Simulation summary

1. CdI2-type HfSe₂: PBE+D3(BJ) volume 24 Å³ per atom
2. Fe₂BiLaO₆ (R32, #155), at a pressure of 7.5 GPa: CHGNet 0.3.0 (machine-learned potential) volume 12 Å³ per atom
3. GaInAsSb (P3m1, #156): SevenNet-l3i5 (machine-learned potential) volume 30 Å³ per atom
4. Ga₅P₃As₂ (Imm2, #44): GGA-PBEsol volume 21 Å³ per atom